{"compound": "potassium/zinc telluride (110) metal-semiconductor junction", "method": "DFT-r2SCAN", "interface energy [J/m²]": -2.11}
{"compound": "cobalt disilicide/In2AsP(001) metal-semiconductor junction", "method": "DFT-r2SCAN", "interface energy [J/m²]": 1.57}
{"compound": "yttrium monosilicide/gallium arsenide (100) metal-semiconductor junction", "method": "DFT-r2SCAN", "interface energy [J/m²]": -0.959}
{"compound": "europium/indium arsenide (100) metal-semiconductor junction", "method": "DFT-r2SCAN", "interface energy [J/m²]": -3.58}
{"compound": "scandium/indium phosphide (100) metal-semiconductor junction", "method": "DFT-r2SCAN", "interface energy [J/m²]": -3.01}
{"compound": "Lu on Ge(110)", "method": "DFT-r2SCAN", "interface energy [J/m²]": -3.81}
{"compound": "lutetium/gallium arsenide (110) metal-semiconductor junction", "method": "DFT-r2SCAN", "interface energy [J/m²]": -2.81}
{"compound": "nickel disilicide/silicon(111) metal-semiconductor junction", "method": "DFT-r2SCAN", "interface energy [J/m²]": 0.350}